When CdZnSeTe (Pm) is calculated with DFT-PBE, the shortest distance from Se to its first shell of neighbours is 2.485 Å and the longest distance from Se to its first shell of neighbours is 2.689 Å.
When ordered PdTe0.5Se1.5 (P21) is calculated with DFT-PBEsol, the shortest distance from Se to its first shell of neighbours is 2.542 Å and the longest distance from Se to its first shell of neighbours is 2.655 Å.
We ran PBE+D3(BJ) on Mo4S3Se4Te (Pm) and found that its shortest distance from Se to its first shell of neighbours is 2.525 Å and its longest distance from Se to its first shell of neighbours is 2.536 Å.
We ran DFT (LDA) on CdZn5S3Se3 (Cm) and found that its shortest distance from Se to its first shell of neighbours is 2.381 Å and its longest distance from Se to its first shell of neighbours is 2.557 Å.
We ran PBE+D3(BJ) on ZrPtSe4 (P2/m) and found that its shortest distance from Se to its first shell of neighbours is 2.551 Å and its longest distance from Se to its first shell of neighbours is 2.686 Å.
We ran DFT-PBE on Ge5SSeTe3 (Cm) and found that its shortest distance from Se to its first shell of neighbours is 2.647 Å and its longest distance from Se to its first shell of neighbours is 2.693 Å.
When InGaSeTe (Cm) is calculated with PBE+D3(BJ), the shortest distance from Se to its first shell of neighbours is 2.520 Å and the longest distance from Se to its first shell of neighbours is 2.654 Å.
We ran DFT-PBEsol on YCuSe2 (P21/c) and found that its shortest distance from Se to its first shell of neighbours is 2.406 Å and its longest distance from Se to its first shell of neighbours is 2.551 Å.
When ordered SnS1.75Se0.25 (Cm) is calculated with PBE+D3(BJ), the shortest distance from Se to its first shell of neighbours is 2.694 Å and the longest distance from Se to its first shell of neighbours is 2.698 Å.
When Sn5S3Se7 (Cm) is calculated with PBE+D3(BJ), the shortest distance from Se to its first shell of neighbours is 2.699 Å and the longest distance from Se to its first shell of neighbours is 2.740 Å.
When ordered Cd0.75Zn0.25Se (P21) is calculated with DFT (r2SCAN), the shortest distance from Se to its first shell of neighbours is 2.457 Å and the longest distance from Se to its first shell of neighbours is 2.675 Å.
We ran DFT-PBEsol on Pb5SnS4Se2 (P1) ((001)-plane biaxial strain: +1%, cell clamped out of plane) (remark: doubtful: the k-mesh, or the interpolation on it, may be too coarse) and found that its shortest distance from Se to its first shell of neighbours is 2.992 Å and its longest distance from Se to its first shell of neighbours is 3.112 Å.
We ran DFT-PBEsol on Pb2SSe (P2/m) and found that its shortest distance from Se to its first shell of neighbours is 3.023 Å and its longest distance from Se to its first shell of neighbours is 3.052 Å.
We ran DFT-PBEsol on Cd3Zn3S5Se (Cm) and found that its shortest distance from Se to its first shell of neighbours is 2.444 Å and its longest distance from Se to its first shell of neighbours is 2.592 Å.
When GaAsP2Se6 (P21) is calculated with DFT-PBEsol, the shortest distance from Se to its first shell of neighbours is 2.151 Å and the longest distance from Se to its first shell of neighbours is 2.540 Å.
We ran rev-vdW-DF2 on ordered PdSe1.5S0.5 (P21) and found that its shortest distance from Se to its first shell of neighbours is 2.272 Å and its longest distance from Se to its first shell of neighbours is 2.501 Å.